r²SCAN+rVV10 shifted to the HSE06 gap predicts that K5NaO2Br2 in Amm2 has a calculated absorption edge offset above E_g of 0.06 eV, an optical absorption edge at 10 μm⁻¹ (direct transitions only) of 5.24 eV, an optical absorption coefficient for vertical transitions at a wavelength of 589 nm of 0.00 per μm and an ideal solar cell efficiency η (thickness L = 0.5 μm, direct absorption) of 10.7 %.

r²SCAN+rVV10 shifted to the HSE06 gap gives Au1 Bi1 Se2 in No. 166 a calculated absorption edge offset above E_g of 0.75 eV, an optical absorption edge at 10 μm⁻¹ (direct transitions only) of 2.43 eV, an optical absorption coefficient for vertical transitions at a wavelength of 589 nm of 2.9 per μm and an ideal solar cell efficiency η (thickness L = 0.5 μm, direct absorption) of 12.3 %.